Simulation summary

According to r2SCAN+rVV10, MoTl₇P₈O₁₆F₁₆ (No. 12) has an atomic volume of 16.2 Å3/atom.
At the r2SCAN+U level, V₃MgO₆ (No. 1) shows an atomic volume of 11.2 Å3/atom.
According to r²SCAN, BiY₅Sb₄ (No. 87) has an atomic volume of 30.3 Å3/atom.
At the r²SCAN level, MnRe₇B₁₆ (No. 187) shows an atomic volume of 8.9 Å3/atom.